First-principles data

Within PBE0-D3(BJ)/SMD//B3LYP-D4, the aqueous cleavage of the Si-O bond of Si(OH)3-OSiF3 (a cluster model of SiO2) by HF2⁻ (3 further explicit waters, etchant at 1 mol/L, associative path) (remark: this method missed its lab check) is found to have a ΔG‡ at 25 °C (maximum rise in G from the reactants or any prior minimum) of 33.5 kJ mol⁻¹ and a log10 k (Eyring, per bond, k in s⁻¹, 25 °C, 1 M etchant) of 6.9.
Within r2SCAN meta-GGA, an O atom (bonded to 4 In; 3.22 Å from the defect) at an O vacancy (charge 0; the missing O was bonded to 1 In and 3 Zn; nearest metals In at 1.2 Å, Zn at 2.0 Å, Zn at 2.4 Å, Zn at 2.8 Å and Zn at 3.3 Å) in amorphous In-Ga-Zn oxide (In:Ga:Zn = 3:1:1) (remark: not checked against measurements; a learned potential made the glass; with the core hole its sign may differ) is found to have a ΔE_B(O 1s, initial state) with respect to the pristine-film O average of 0.18 eV and an O 1s binding energy shift without final-state effects, relative to the same atom in the absence of the defect of 0.02 eV.
A H_i-F_O pair in monoclinic zirconia (charge +1, spin 1/2, on the O site with 3 Zr at a mean 2.09 Å, about C1 symmetry, nucleus: Zr with 7 O at 2.08 to 2.25 Å, 3.25 Å from the atom with the most spin) was studied in HSE06 hybrid DFT (remark: not checked against measurements; this charge is never the stable one), where its ⁹¹Zr quadrupole coupling constant C_Q equals -14.8 MHz and its η_EFG equals 0.42.
CCHCHCHC(ads) → CCHCCHC(ads) + H(ads) on the Ru(0001) surface was studied in harmonic transition-state theory on RPBE//rev-vdW-DF2, where its decadic logarithm of the forward rate coefficient in s⁻¹ at 200 °C equals 1.3, its decadic logarithm of the forward rate coefficient in s⁻¹ at 300 °C equals 3.4, its decadic logarithm of the forward rate coefficient in s⁻¹ at 400 °C equals 4.9 and its log10 of the reverse rate coefficient in s⁻¹ per surface site at 300 °C, for unit coverages of the reacting species equals 8.0.